DFT results

Calculations on hexagonal Fe6CoNi (P-6m2) with SCAN (remark: doubtful: it includes the strain energy of another functional's geometry) yield a formation energy from the elements of 0.09 eV atom⁻¹.
With PET-MAD-S 1.6 (machine-learned potential), we obtain for triclinic Sn2SSe3 (P-1) (remark: doubtful: it includes the strain energy of another functional's geometry) a formation energy from the elements of -0.44 eV atom⁻¹.
Calculations on orthorhombic Ag2CdSnSSe3 (Amm2) with DFT (PBEsol) yield a formation energy from the elements of -0.25 eV atom⁻¹.
With AM05, we obtain for trigonal SrHfSb2O8 (P-3m1) (remark: doubtful: it includes the strain energy of another functional's geometry) a formation energy from the elements of -1.97 eV atom⁻¹.
With HSE06 hybrid DFT, we obtain for tetragonal YPd2Pb2 (I4/mmm) (remark: doubtful: it includes the strain energy of another functional's geometry) a formation energy from the elements of -0.51 eV atom⁻¹.
With rVV10, we obtain for monoclinic TiTa2NbS8 (P2/m) a formation energy from the elements of -1.23 eV atom⁻¹.
With DFT (PBEsol), we obtain for tetragonal Zr2MnIn (P4/mmm) a formation energy from the elements of -0.23 eV atom⁻¹.
Calculations on cubic TlYbF3 (Pm-3m) with r2SCAN meta-GGA (remark: doubtful: two programs disagree under PBEsol) yield a formation energy from the elements of -3.55 eV atom⁻¹.
With DFT-LDA, we obtain for hexagonal NaSnSb (P6_3mc) a formation energy from the elements of -0.24 eV atom⁻¹.
Calculations on Au5Zn3 (P4/mmm) with DFT (PBEsol) yield a formation energy from the elements of -0.18 eV atom⁻¹.
With DFT (PBEsol), we obtain for tetragonal Gd2CoAl4Sn2 (I4/mmm) a formation energy from the elements of -0.59 eV atom⁻¹.
Calculations on tetragonal MgZrAg (P4/nmm) with HSE06 hybrid DFT yield a formation energy from the elements of -0.15 eV atom⁻¹.
With PET-OMat-S (machine-learned potential), we obtain for trigonal TiVSn2S8 (P-3m1) (remark: doubtful: it includes the strain energy of another functional's geometry) a formation energy from the elements of -0.66 eV atom⁻¹.
With BEEF-vdW, we obtain for orthorhombic Sr3In2SnGe (Imm2) (remark: doubtful: it includes the strain energy of another functional's geometry) a formation energy from the elements of -0.50 eV atom⁻¹.
With SCAN, we obtain for tetragonal La2ZnSb4 (P-4m2) (remark: doubtful: it includes the strain energy of another functional's geometry) a formation energy from the elements of -0.90 eV atom⁻¹.
With HSE06 hybrid DFT, we obtain for tetragonal AgNi2SbTe4 (I-42m) (remark: doubtful: it relaxed to a cell whose proportions differ from the given one's by over 8%) a formation energy from the elements of -0.05 eV atom⁻¹.